DFT results

Task: estimate the HSEsol result for MgAg8Sn2(110) surface (C2/m) (thickness t = 7.9 Å) (remark: doubtful: it includes the strain energy of another functional's geometry).
Answer: γ_surf 1.1 J/m2

Q: What does r2SCAN+SOC give for hafnium on the yttrium site (next to 5 P and 1 Se) in Y4P3Se (I4/mmm) (on 1 of 16 sublattice sites)?
A: The substitution energy is 1.6 eV.